Simulation summary

Q: What does HSE06 give for orthorhombic Sr$_3$GeO in Pnma (at 2 GPa)?
A: The n at 193 nm is 1.253 and the k (193 nm) is 1.368.